First-principles data

- SiO$_{2}$ on fully strained Si$_{0.75}$Ge$_{0.25}$(001) (a$_{∥}$ = a_Si), Si dangling bond (backed by two Si and one Ge, a model of the Pb1 centre) near the interface, 1.0 Å into the Si0.75Ge0.25 from interface 1, total charge 0, reaction: Si-F + H2O → Si-OH + HF: r2SCAN (remark: one path at one site in one model; a higher saddle may be missing; not checked against measurements) transition-state energy E$_{TS}$ referenced to the isolated neutral passivated dangling bond and H$_{2}$O(g) 1.19 eV